Formula & Space group & Method & Result \\
\hline
FeAl$_{3}$ & P4$_{2}$/mnm & r2SCAN with spin–orbit coupling & valence spin splitting 0.00 meV; valence spin splitting coefficient α 0.00 eV Å; conduction spin splitting 0.00 meV; conduction spin splitting coefficient α 0.00 eV Å \\
Ca$_{3}$SnBr$_{8}$ & R$\bar{3}$m & r2SCAN with spin–orbit coupling & valence spin splitting 0.00 meV; valence spin splitting coefficient α 0.00 eV Å; conduction spin splitting 0.00 meV; conduction spin splitting coefficient α 0.00 eV Å \\
Sc(BF$_{4}$)$_{3}$ & P6$_{3}$/m & r2SCAN with spin–orbit coupling & valence spin splitting 0.00 meV; valence spin splitting coefficient α 0.00 eV Å; conduction spin splitting 0.00 meV; conduction spin splitting coefficient α 0.00 eV Å \\
antiperovskite Li$_{3}$HSe & - & r2SCAN with spin–orbit coupling & valence spin splitting 0.00 meV; valence spin splitting coefficient α 0.00 eV Å; conduction spin splitting 0.00 meV; conduction spin splitting coefficient α 0.00 eV Å \\
Ba3CaF8 & I4/mmm & r2SCAN with spin–orbit coupling & valence spin splitting 0.00 meV; valence spin splitting coefficient α 0.00 eV Å; conduction spin splitting 0.00 meV; conduction spin splitting coefficient α 0.00 eV Å \\
Rb$_{2}$BeO$_{2}$ & C2/m & r2SCAN with spin–orbit coupling & valence spin splitting 0.00 meV; valence spin splitting coefficient α 0.00 eV Å; conduction spin splitting 0.00 meV; conduction spin splitting coefficient α 0.00 eV Å \\
Rb$_{2}$LiGaF$_{6}$ & R$\bar{3}$m & r2SCAN with spin–orbit coupling & valence spin splitting 0.00 meV; valence spin splitting coefficient α 0.00 eV Å; conduction spin splitting 0.00 meV; conduction spin splitting coefficient α 0.00 eV Å \\
CaAgPO4 & Cmcm & r2SCAN with spin–orbit coupling & valence spin splitting 0.00 meV; valence spin splitting coefficient α 0.00 eV Å; conduction spin splitting 0.00 meV; conduction spin splitting coefficient α 0.00 eV Å \\
Y3CuSnSe7 & P63 & r2SCAN with spin–orbit coupling & valence spin splitting 110 meV; conduction spin splitting 2 meV \\
Na$_{3}$Sc$_{3}$ZrSe$_{8}$ & R$\bar{3}$m & r2SCAN with spin–orbit coupling & valence spin splitting 0.00 meV; valence spin splitting coefficient α 0.00 eV Å; conduction spin splitting 0.00 meV; conduction spin splitting coefficient α 0.00 eV Å \\
C$_{8}$H$_{8}$O$_{3}$S & P2$_{1}$/c & r2SCAN with spin–orbit coupling & valence spin splitting 0.00 meV; valence spin splitting coefficient α 0.00 eV Å; conduction spin splitting 0.00 meV; conduction spin splitting coefficient α 0.00 eV Å \\
C$_{2}$H$_{3}$Cl$_{3}$ & Pnma & r2SCAN with spin–orbit coupling & valence spin splitting 0.00 meV; valence spin splitting coefficient α 0.00 eV Å; conduction spin splitting 0.00 meV; conduction spin splitting coefficient α 0.00 eV Å \\
SnGe$_{7}$Te$_{8}$ & R3m & r2SCAN with spin–orbit coupling & valence spin splitting 10 meV; valence spin splitting coefficient α 0.59 eV Å; conduction spin splitting 27 meV; conduction spin splitting coefficient α 0.06 eV Å \\
SnGeSe$_{3}$ & P2$_{1}$/c & r2SCAN with spin–orbit coupling & valence spin splitting 0.00 meV; valence spin splitting coefficient α 0.00 eV Å; conduction spin splitting 0.00 meV; conduction spin splitting coefficient α 0.00 eV Å \\
Sn$_{2}$GeS$_{4}$ & P2$_{1}$/c & r2SCAN with spin–orbit coupling & valence spin splitting 0.00 meV; valence spin splitting coefficient α 0.00 eV Å; conduction spin splitting 0.00 meV; conduction spin splitting coefficient α 0.00 eV Å \\
ScTc$_{2}$O$_{8}$Cl & P$\bar{3}$m1 & r2SCAN with spin–orbit coupling & valence spin splitting 0.00 meV; valence spin splitting coefficient α 0.00 eV Å; conduction spin splitting 0.00 meV; conduction spin splitting coefficient α 0.00 eV Å \\
C$_{20}$H$_{16}$Cl$_{6}$N$_{4}$O$_{4}$ & P$\bar{1}$ & r2SCAN with spin–orbit coupling & valence spin splitting 0.00 meV; valence spin splitting coefficient α 0.00 eV Å; conduction spin splitting 0.00 meV; conduction spin splitting coefficient α 0.00 eV Å \\
Y$_{2}$CuInSe$_{4}$ & Cmcm & r2SCAN with spin–orbit coupling & valence spin splitting 0.00 meV; valence spin splitting coefficient α 0.00 eV Å; conduction spin splitting 0.00 meV; conduction spin splitting coefficient α 0.00 eV Å \\
CaPH & P21/m & r2SCAN with spin–orbit coupling & valence spin splitting 0.00 meV; valence spin splitting coefficient α 0.00 eV Å; conduction spin splitting 0.00 meV; conduction spin splitting coefficient α 0.00 eV Å \\
BaCaMgCl$_{6}$ & P$\bar{3}$1c & r2SCAN with spin–orbit coupling & valence spin splitting 0.00 meV; valence spin splitting coefficient α 0.00 eV Å; conduction spin splitting 0.00 meV; conduction spin splitting coefficient α 0.00 eV Å \\
K$_{2}$SrHgCl$_{6}$ & R3 & r2SCAN with spin–orbit coupling & valence spin splitting 0.00 meV; conduction spin splitting 0.00 meV \\
Cs2PdAt2Cl4 & I4/mmm & r2SCAN with spin–orbit coupling & valence spin splitting 0.00 meV; valence spin splitting coefficient α 0.00 eV Å; conduction spin splitting 0.00 meV; conduction spin splitting coefficient α 0.00 eV Å \\
Rb4BeSb2 & R-3m & r2SCAN with spin–orbit coupling & valence spin splitting 0.00 meV; valence spin splitting coefficient α 0.00 eV Å; conduction spin splitting 0.00 meV; conduction spin splitting coefficient α 0.00 eV Å \\
ScHS & P$\bar{6}$m2 & r2SCAN with spin–orbit coupling & valence spin splitting 0.00 meV; conduction spin splitting 0.00 meV \\
KLuZnS$_{3}$ & Cmcm & r2SCAN with spin–orbit coupling & valence spin splitting 0.00 meV; valence spin splitting coefficient α 0.00 eV Å; conduction spin splitting 0.00 meV; conduction spin splitting coefficient α 0.00 eV Å \\
Na2BeSnF6 & P1 & r2SCAN with spin–orbit coupling & valence spin splitting 0.00 meV; conduction spin splitting 0.00 meV; conduction spin splitting coefficient α 0.15 eV Å \\
YAc(CN$_{2}$)$_{3}$ & R3 & r2SCAN with spin–orbit coupling & valence spin splitting 28 meV; conduction spin splitting 2 meV; conduction spin splitting coefficient α 0.06 eV Å \\
Sr$_{2}$MgSi$_{2}$O$_{7}$ & P2$_{1}$/c & r2SCAN with spin–orbit coupling & valence spin splitting 0.00 meV; valence spin splitting coefficient α 0.00 eV Å; conduction spin splitting 0.00 meV; conduction spin splitting coefficient α 0.00 eV Å \\
NaBaScBr$_{6}$ & P$\bar{3}$1c & r2SCAN with spin–orbit coupling & valence spin splitting 0.00 meV; valence spin splitting coefficient α 0.00 eV Å; conduction spin splitting 0.00 meV; conduction spin splitting coefficient α 0.00 eV Å \\
C$_{2}$H$_{8}$AuClN$_{4}$S$_{2}$ & C2/c & r2SCAN with spin–orbit coupling & valence spin splitting 0.00 meV; valence spin splitting coefficient α 0.00 eV Å; conduction spin splitting 0.00 meV; conduction spin splitting coefficient α 0.00 eV Å \\
Li$_{5}$NAt$_{2}$ & Immm & r2SCAN with spin–orbit coupling & valence spin splitting 0.00 meV; valence spin splitting coefficient α 0.00 eV Å; conduction spin splitting 0.00 meV; conduction spin splitting coefficient α 0.00 eV Å \\
Ba3Sn4P6 & P21/m & r2SCAN with spin–orbit coupling & valence spin splitting 0.00 meV; valence spin splitting coefficient α 0.00 eV Å; conduction spin splitting 0.00 meV; conduction spin splitting coefficient α 0.00 eV Å \\